Task: estimate the PBE result for NiPdSi2 (space group P2_1, monoclinic) (ε_biax = +1% in the (010) plane).
Answer: electronic DOS in a window of about ±0.2 eV centered on the Fermi energy 0.340 states/eV per atom, strain energy 0.722 meV atom⁻¹ and average in-plane stress (tensile positive) 0.762 GPa